Computed values

HgSnSTe (Pmn21, no. 31) | DFT-LDA | mean density of states in a window of roughly ±0.2 eV centred on EF: 0.091 states/eV per atom
Pt2Ga3 (P-3m1), on the lattice of Pt2Al3 | GGA-PBE | mean density of states in a window of roughly ±0.2 eV centred on EF: 0.228 states/eV per atom
MoReS3Se (P3m1, no. 156) | GGA-PBE | mean density of states in a window of roughly ±0.2 eV centred on EF: 0.480 states/eV per atom | near-EF spin polarization: 22.97 % | maximum site-projected spin moment: 0.450 Bohr magnetons
MoVHfC2 (R3m, no. 160), in the unit cell of TiVMoC2 | GGA-PBE | mean density of states in a window of roughly ±0.2 eV centred on EF: 0.322 states/eV per atom | intraband plasma frequency ωp (isotropic average): 4.086 eV | in-plane Drude plasma frequency: 4.119 eV | Drude ħω_p (c-axis component): 4.019 eV | (ρλ)_avg over directions: 15.48 10⁻¹⁶ Ω m² | ab-plane ρ × λ: 15.38 10⁻¹⁶ Ω m²
IrGe (Pnma), +1% biaxial strain in the (001) plane | r²SCAN | mean density of states in a window of roughly ±0.2 eV centred on EF: 0.520 states/eV per atom | elastic strain energy: 2.658 meV atom⁻¹ | average in-plane normal stress (+ tensile, − compressive): 2.856 GPa
Pb3Sb (Pmmm, no. 47) | GGA-PBEsol | mean density of states in a window of roughly ±0.2 eV centred on EF: 0.567 states/eV per atom
TaTi3Si4 (Pmmm), +1% biaxial strain in the (100) plane | GGA-PBEsol | mean density of states in a window of roughly ±0.2 eV centred on EF: 0.592 states/eV per atom | elastic strain energy: 2.097 meV atom⁻¹ | average in-plane normal stress (+ tensile, − compressive): 2.237 GPa
FeMn (Pm-3m, no. 221), uniaxial [111] strain of +3%, laterally clamped | GGA-PBEsol | mean density of states in a window of roughly ±0.2 eV centred on EF: 1.159 states/eV per atom | average band velocity magnitude at EF: 3.075 10⁵ m/s | near-EF spin polarization: 48.35 % | maximum site-projected spin moment: 1.683 Bohr magnetons | elastic strain energy: 12.96 meV atom⁻¹ | uniaxial tensile stress (negative in compression): 12.70 GPa
BiVO4 (P-4m2) | r²SCAN | mean density of states in a window of roughly ±0.2 eV centred on EF: 0.276 states/eV per atom
Ga2BAs2Sb (Cm, no. 8) | PW91 (remark: doubtful) | mean density of states in a window of roughly ±0.2 eV centred on EF: 0.039 states/eV per atom
Bi3Sr2Ba3 (P-4m2, no. 115) | GGA-PBEsol | mean density of states in a window of roughly ±0.2 eV centred on EF: 0.620 states/eV per atom
hcp Ru (P63/mmc), +1.5% biaxial strain in the (10-10) plane | DFT-LDA | mean density of states in a window of roughly ±0.2 eV centred on EF: 0.803 states/eV per atom | average band velocity magnitude at EF: 6.573 10⁵ m/s | elastic strain energy: 12.58 meV atom⁻¹ | average in-plane normal stress (+ tensile, − compressive): 10.80 GPa
In2AsSb (R-3m), +2% biaxial strain in the (10-10) plane | GGA-PBE | mean density of states in a window of roughly ±0.2 eV centred on EF: 0.545 states/eV per atom | elastic strain energy: 4.771 meV atom⁻¹ | average in-plane normal stress (+ tensile, − compressive): 1.374 GPa
Pd2Au (Immm), +4.5% shear strain between [100] and [010] | r²SCAN | mean density of states in a window of roughly ±0.2 eV centred on EF: 1.213 states/eV per atom | elastic strain energy: 7.050 meV atom⁻¹ | shearing stress: 3.134 GPa
In2CaC2 (P2/m, no. 10) | r²SCAN+rVV10 | mean density of states in a window of roughly ±0.2 eV centred on EF: 0.257 states/eV per atom
PbCd4S5 (I4/mmm) | GGA-PBE | mean density of states in a window of roughly ±0.2 eV centred on EF: 0.079 states/eV per atom